- rubidium vanadyl phosphate (RbVO(PO<sub>4</sub>)) [P2<sub>1</sub>2<sub>1</sub>2<sub>1</sub>], (001) slab, outermost layer O, subsurface 2 O, from the bulk band edges: r2SCAN+U VBM depth below vacuum 6.60 eV
- Sc<sub>2</sub>Se<sub>2</sub>S [C2/m], (010) slab, outermost layer ScSe<sub>2</sub>, subsurface Sc<sub>2</sub>S<sub>2</sub>, from the bulk band edges: DFT-HSE06 VBM depth below vacuum 5.75 eV